Simulation summary

r2SCAN predicts that Li3P7 (space group P2_12_12_1, orthorhombic) has a P–P nearest-neighbor distance of 2.14 Å and a first-neighbor distance r(Li–P) of 2.51 Å.
r2SCAN predicts that SrIrPdAl2 (space group P4/nmm) has a first-neighbor distance r(Ir–Al) of 2.52 Å, a first-neighbor distance r(Pd–Al) of 2.52 Å and a first-neighbor distance r(Sr–Ir) of 3.32 Å.
r2SCAN+U+rVV10 gives TiPaI6 (space group P-31m, trigonal) a first-neighbor distance r(Ti–I) of 2.93 Å and a first-neighbor distance r(Pa–I) of 3.03 Å.
r2SCAN predicts that NiFe2MgC (space group P4/mmm, tetragonal) has a first-neighbor distance r(Fe–C) of 1.93 Å, a first-neighbor distance r(Ni–C) of 1.93 Å and a first-neighbor distance r(Mg–Ni) of 2.73 Å.
r2SCAN predicts that Mn17Y2C3 (space group R3, rhombohedral) has a first-neighbor distance r(Mn–C) of 1.93 Å, a Mn–Mn nearest-neighbor distance of 2.51 Å and a first-neighbor distance r(Y–C) of 2.57 Å.
r2SCAN+rVV10 gives Ba8Sb3AsBr4 (space group R-3m, rhombohedral) a first-neighbor distance r(Ba–As) of 3.29 Å, a first-neighbor distance r(Ba–Sb) of 3.38 Å and a first-neighbor distance r(Ba–Br) of 3.50 Å.
r2SCAN+rVV10 predicts that Pb5K2Cl12 (space group C2/m, monoclinic) has a first-neighbor distance r(Pb–Cl) of 2.72 Å and a first-neighbor distance r(K–Cl) of 3.03 Å.
r2SCAN predicts that Al2Ag2Mg (space group C2/m, monoclinic) has a first-neighbor distance r(Ag–Al) of 2.66 Å and a first-neighbor distance r(Mg–Ag) of 3.01 Å.
r2SCAN+U predicts that CrLiP2O7 (space group C2, monoclinic) has a first-neighbor distance r(P–O) of 1.50 Å, a first-neighbor distance r(Cr–O) of 1.96 Å and a first-neighbor distance r(Li–O) of 2.06 Å.
r2SCAN predicts that Al3Ga2Ag6 (space group R-3m, rhombohedral) has a first-neighbor distance r(Ag–Al) of 2.77 Å and a first-neighbor distance r(Ag–Ga) of 2.81 Å.
r2SCAN+rVV10 gives VSe2 (space group R3m) a first-neighbor distance r(V–Se) of 2.49 Å.
r2SCAN predicts that La2CoGaSn (space group P4/mmm) has a first-neighbor distance r(Co–Ga) of 2.32 Å, a first-neighbor distance r(La–Co) of 2.62 Å and a first-neighbor distance r(La–Sn) of 3.50 Å.
r2SCAN predicts that RhCo2Se4 (space group P-1, triclinic) has a first-neighbor distance r(Co–Se) of 2.36 Å and a first-neighbor distance r(Rh–Se) of 2.49 Å.
r2SCAN gives Ti2CAs (space group P6_3/mmc, hexagonal) a first-neighbor distance r(Ti–C) of 2.17 Å and a first-neighbor distance r(Ti–As) of 2.61 Å.
r2SCAN+U gives UIn2NaI6 (space group R3, rhombohedral) a first-neighbor distance r(U–I) of 3.14 Å, a first-neighbor distance r(Na–I) of 3.18 Å and a first-neighbor distance r(In–I) of 3.47 Å.
r2SCAN predicts that NiMg4La (space group Pmma, orthorhombic) has a first-neighbor distance r(Mg–Ni) of 2.63 Å and a first-neighbor distance r(La–Ni) of 2.69 Å.
r2SCAN gives ZnSrOTe (space group Cmc2_1, orthorhombic) a first-neighbor distance r(Zn–O) of 1.95 Å, a first-neighbor distance r(Sr–O) of 2.45 Å and a first-neighbor distance r(Zn–Te) of 2.71 Å.
r2SCAN gives ScCoRu (space group Imma) a first-neighbor distance r(Co–Ru) of 2.51 Å and a first-neighbor distance r(Sc–Ru) of 2.89 Å.
r2SCAN gives SnNb2Hf (space group P4/mmm, tetragonal) a first-neighbor distance r(Hf–Sn) of 2.90 Å and a Nb–Nb nearest-neighbor distance of 2.90 Å.
r2SCAN+rVV10 predicts that C2H2F3NO (space group P212121) has a first-neighbor distance r(H–N) of 1.03 Å, a first-neighbor distance r(C–H) of 1.10 Å, a first-neighbor distance r(C–O) of 1.22 Å and a first-neighbor distance r(C–F) of 1.34 Å.
r2SCAN predicts that PdTmGe (space group Imm2, orthorhombic) has a first-neighbor distance r(Pd–Ge) of 2.52 Å, a first-neighbor distance r(Tm–Pd) of 2.91 Å and a first-neighbor distance r(Tm–Ge) of 2.94 Å.
r2SCAN gives SnIn3Mg4 (space group Pmma, orthorhombic) a first-neighbor distance r(Mg–In) of 3.11 Å and a first-neighbor distance r(Mg–Sn) of 3.14 Å.
r2SCAN predicts that CuPdSc (space group I4mm, tetragonal) has a first-neighbor distance r(Pd–Cu) of 2.74 Å and a first-neighbor distance r(Sc–Pd) of 2.76 Å.
r2SCAN gives Sn3Ti5Se (space group P6_3/mcm, hexagonal) a first-neighbor distance r(Ti–Se) of 2.56 Å, a first-neighbor distance r(Ti–Sn) of 2.78 Å and a Ti–Ti nearest-neighbor distance of 2.86 Å.
r2SCAN predicts that Sr2N2F (space group C2/c, monoclinic) has a N–N nearest-neighbor distance of 1.33 Å, a first-neighbor distance r(Sr–N) of 2.43 Å and a first-neighbor distance r(Sr–F) of 2.54 Å.
r2SCAN predicts that Al4Ga3 (space group Immm, orthorhombic) has an Al–Al nearest-neighbor distance of 2.83 Å and a first-neighbor distance r(Ga–Al) of 2.84 Å.
r2SCAN+U predicts that CrHPO3·2H2O (space group P2_12_12_1, orthorhombic) has a first-neighbor distance r(H–O) of 0.97 Å, a first-neighbor distance r(H–P) of 1.40 Å, a first-neighbor distance r(P–O) of 1.53 Å and a first-neighbor distance r(Cr–O) of 2.02 Å.
r2SCAN+rVV10 predicts that La4Sb2AsN2 (space group C2/m, monoclinic) has a first-neighbor distance r(La–N) of 2.25 Å, a Sb–Sb nearest-neighbor distance of 2.77 Å and a first-neighbor distance r(La–As) of 3.00 Å.
r2SCAN+U+rVV10 gives CoCsBr4 (space group I4_122, tetragonal) a first-neighbor distance r(Co–Br) of 2.32 Å and a first-neighbor distance r(Cs–Br) of 3.58 Å.
r2SCAN+rVV10 gives CH4N6 (space group P2_1/c, monoclinic) a first-neighbor distance r(H–N) of 1.02 Å, a N–N nearest-neighbor distance of 1.28 Å and a first-neighbor distance r(C–N) of 1.34 Å.
r2SCAN predicts that Nb2CuSr3O9 (space group C2/m, monoclinic) has a first-neighbor distance r(Nb–O) of 1.89 Å, a first-neighbor distance r(Cu–O) of 1.95 Å and a first-neighbor distance r(Sr–O) of 2.57 Å.
r2SCAN gives Pt3Sc4 (space group R-3m, rhombohedral) a first-neighbor distance r(Sc–Pt) of 2.76 Å.